DFT results

- (010)-oriented CoAsS surface (Pca21, no. 29), 16.5-Å-thick slab: mTASK electron affinity 4.38 eV
- (100)-oriented Ag2AuVS4 surface (I-42m, no. 121), 8.3-Å-thick slab: HSE06 electron affinity 5.47 eV
- (010)-oriented Pb5CdS6 surface (C2/m, no. 12), 18.5-Å-thick slab: PBEsol electron affinity 3.95 eV
- (100)-oriented orthorhombic antiperovskite Sr3SiO surface, 14.1-Å-thick slab: PBEsol electron affinity 1.70 eV
- ordered Mg0.5Zn0.5Sn2O3 (Cm, no. 8), 2D sheet, 2-layer-thick film: r²SCAN+D3(BJ) (remark: doubtful) electron affinity 3.39 eV
- InBiS (C2/m), sheet, 1 layer: rVV10 electron affinity 3.90 eV
- MgCdZnTe3, (010) film, about 9 Å thick (on the ordered crystal's own axes), with S for the outermost Te: HSE06 electron affinity 3.74 eV
- Li2UBr6 (P-31c, no. 163), 2D sheet, 1-layer: LDA+U (remark: not the ground state) electron affinity 4.98 eV